Calculated properties

CdBi₄Te₇ (cadmium bismuth telluride) (P3̄m1, no. 164) / rev-vdW-DF2 / formation energy: -0.2 eV/atom
HfSiC₂ (P6₃mc, no. 186) / PET-OMAD-S (machine-learned potential) / lowest optical phonon at the zone centre (negative if imaginary): 44.52 cm⁻¹